Pu₃O₄Te [P4/mmm] by r2SCAN meta-GGA → saturation magnetic polarisation Js 1.16 T, spin polarisation at the Fermi level 100 %
Ca₂MgPt₄Sb₃ [P4̄m2] by r2SCAN meta-GGA → volume-specific absorption cross-section σ_abs/V of a small sphere in H₂O (400–700 nm) 22 μm²/μm³, volume-specific absorption cross-section σ_abs/V of a small sphere in H₂O (700–1350 nm) 8.5 μm²/μm³
Y₂Rh₅Al₂Sn [P4/mbm] by r2SCAN meta-GGA → hyperbolic bandwidth 0.00 eV, average interband dielectric loss factor ε″ over the 800–2500 nm band 40
Y₃CoAg [P1̄] by r2SCAN meta-GGA → bulk modulus B0 54 GPa
RbUCl₆ [R3̄m] by HSE06 hybrid DFT → theoretical minimum direct energy gap 3.58 eV
Na₃NpV₂S₆ [C2/m] by r2SCAN meta-GGA → electron DOS mass mde 11 mₑ, effective density of states for electrons at room temperature 8.9e+20 per cm³, separation between the lowest conduction band and the next one of the same spin 0.00 eV, spin splitting between the conduction band edges 1.09 eV, hole mass 3.8 mₑ, mh* (DOS) 2.9 mₑ
CaIn₂S₄ [Imma] by r2SCAN meta-GGA → convex hull distance ΔE_hull 45 meV/atom, cohesive energy per atom 3.88 eV per atom, calculated density 3.90 g cm⁻³; vs observed: CaIn2S4 (spinel, Fd-3m): density 4.1 g/cm³
Pd₃Au₂Zn₂ [R3̄m] by r2SCAN meta-GGA → reflectance at 450 nm 53 %, reflectance at 550 nm 58 %, reflectance at 633 nm 60 %, reflectance at 650 nm 60 %
CaYAu₃ [Cmcm] by r2SCAN meta-GGA → imaginary dielectric function ε2 (interband only) at 0.5 eV 74, imaginary dielectric function ε2 (interband only) at 0.75 eV 43, imaginary dielectric function ε2 (interband only) at 1 eV 29, imaginary dielectric function ε2 (interband only) at 1.25 eV 24, imaginary dielectric function ε2 (interband only) at 1.5 eV 17, imaginary dielectric function ε2 (interband only) at 2 eV 9.3
MgMnPt₄Al₂ [R3̄m] by r2SCAN meta-GGA → dNN(Mn–Pt) 2.66 Å, dNN(Pt–Al) 2.66 Å, dNN(Mg–Pt) 2.68 Å
Mg₃PtGa₃ [C2/m] by r2SCAN meta-GGA → imaginary dielectric function ε2 (interband only) at 0.5 eV 88, imaginary dielectric function ε2 (interband only) at 0.75 eV 62, imaginary dielectric function ε2 (interband only) at 1 eV 44, imaginary dielectric function ε2 (interband only) at 1.25 eV 33, imaginary dielectric function ε2 (interband only) at 1.5 eV 25, imaginary dielectric function ε2 (interband only) at 2 eV 24
NaBe₂In₃F₈ [P3̄m1] by r2SCAN meta-GGA → ΔEf -2.7 eV per atom
C₇H₇N₃ [Pca2₁] by r2SCAN+rVV10 → energy spacing of the two uppermost valence bands 0.00 eV
Ba₈Rh₂F [C2/m] by r2SCAN+rVV10 → cell volume per atom 45 Å3/atom
AgMnTaS₄ [Imma] by r2SCAN meta-GGA → theoretical band gap 0.0 eV
Hf4IrPd [P4/mcc] by r2SCAN meta-GGA → size of the Pd NMR quadrupolar coupling CQ 43.0 MHz, Pd NQR frequency ν_NQR (highest line) 12.9 MHz
Ca₄IrGa [C2/c] by r2SCAN meta-GGA → intraband plasma frequency 2.13 eV, r.m.s. Fermi speed 3.71 ×10⁵ m/s, ρ0λ product 43.2 ×10⁻¹⁶ Ω m², minimum unscreened plasma frequency 1.95 eV, ωp,max 2.41 eV, ρλ product along the best axis 35.0 ×10⁻¹⁶ Ω m²
BaMo₂O₅(SeO₃)₂ [Cmc2₁] by HSE06 hybrid DFT → theoretical minimum direct energy gap 3.93 eV, theoretical fundamental gap including spin–orbit effects 3.88 eV
Sr₃Pd₃In₈ [C2/m] by r2SCAN meta-GGA → cell volume per atom 24 Å3/atom
Tl₃Mn₂USe₆ [C2/m] by r2SCAN+rVV10 → convex hull distance ΔE_hull 0.0 meV/atom, cohesive energy per atom 3.92 eV per atom, calculated density 7.68 g cm⁻³, energy of formation including the spin-orbit interaction -0.881 eV per atom
YZr₂Co₃ [P4/mmm] by r2SCAN meta-GGA → elastic shear modulus 65.4 GPa, E 165 GPa, ν 0.26, calculated density 7.12 g cm⁻³, bulk modulus of elasticity 114 GPa, universal anisotropy index (5G_V/GR + KV/KR − 6) 0.10
CoNiZnAl [P4mm] by r2SCAN meta-GGA → reflectance at 450 nm 47 %, reflectance at 550 nm 53 %, reflectance at 633 nm 59 %, reflectance at 650 nm 60 %
DyRh2Ge2 [I4/mmm] by r2SCAN meta-GGA → imaginary dielectric function ε2 (interband only) at 3 eV 9.6, imaginary dielectric function ε2 (interband only) at 5 eV 8.2
LaScTaIr₂ [I4̄m2] by r2SCAN meta-GGA → theoretical band gap 0.0 eV